First-principles data

Formula	Symmetry	System	Method	Remark	Result
tetragonal MoO₁₂Re₃	P4/mmm	neutral rhenium interstitial, 32-atom cell	DFT-LDA	doubtful	density of states within about 0.4 eV of the Fermi level 0.248 states/eV per atom
trigonal AlAsGaN(112̄0) slab	P3m1	7.1 Å film	DFT-LDA	-	ionization potential 5.2 eV